DFT results

Formula	Symmetry	Method	Result
cubic Ba4Fe6O12(SeO4)	I-43m, cubic	r2SCAN+rVV10	shear modulus G 26 GPa; E-modulus 69 GPa
orthorhombic SrDy3Si4	Pmn21, orthorhombic	r2SCAN+rVV10	formation energy from the elements -0.8 eV atom⁻¹
rhombohedral CaLa7Si8Te24	R3, rhombohedral	r2SCAN+rVV10	shear modulus G 9 GPa; E-modulus 24 GPa
MgGaIO6	P321	r2SCAN	volumetric mass density 5.46 g/cm³; energy above the lowest-energy combination of other phases -35 meV/atom; E_coh 4.00 eV atom⁻¹